Crystal  System  Theory  Remark  Vertical CTL (0 → -1) referenced to the VBM of a-Al2O3 [eV]  Lattice relaxation energy following the vertical 0 → -1 transition [eV]  Vertical CTL (-1 → 0) referenced to the VBM of a-Al2O3 [eV]  Lattice relaxation energy following the vertical -1 → 0 transition [eV]  Mass-weighted displacement ΔQ between charge states 0 and -1 [amu^½ Å]
hydrogen interstitial near the heterointerface of an amorphous Al2O3 film on amorphous SiO2  z = 3.0 Å into a-Al2O3 (z = 0 at interface 1), nearest bonded atoms 1 O at q = +1 and 2 Al at q = -1  HSE06  one site in one model; a metastable level; includes a wider rearrangement of the stack; the H stays a proton, with its electrons on the stack's own atoms; this method missed its lab check; includes rebonding  5.58  2.74  0.03  2.82  16.5